First-principles data

W4S5Te3 [Pm], V_S^× defect (site 1 of 5), 24-atom supercell | PBE+D3(BJ) | average outward displacement of the defect's nearest neighbors: -0.033 Å | maximum host-atom displacement Δr_max: 0.045 Å
NiAl2O4 [Fddd], Ni_Al^× defect, 28-atom supercell | DFT-PBEsol (remark: doubtful) | average outward displacement of the defect's nearest neighbors: 0.051 Å | maximum host-atom displacement Δr_max: 0.055 Å
NaCl, film, in (001) orientation,, t ≈ 14 Å, outermost Na atoms replaced with K | DFT-PBE | electron affinity (EA): 0.8 eV
InGaO3 [R-3], (0001) surface, slab thickness = 4.7 Å | PBE0@PBE | calculated VBM–CBM gap: 3.7 eV; vs experiment: bulk InGaO3 (β-Ga2O3 type, C2/m): band gap = 3.3 eV (approximate)
SnSi3 [Pmma], V_Sn^× defect, 32-atom supercell | DFT-PBEsol (remark: doubtful) | mean density of states in a window of roughly ±0.4 eV centred on EF: 0.154 states/eV per atom
InGaSe2 [P-3m1] | PET-MAD-S 1.6+D3(BJ) (machine-learned potential) | ΔHf: -0.7 eV per atom
YSc2InN4 [R3m], neutral Y vacancy, 32-atom cell, from the pure elements | DFT-PBEsol | defect formation enthalpy ΔHf: 8.4 eV
AgCu, film, in (001) orientation,, ~9 Å thick | optB86b-vdW | WF: 4.7 eV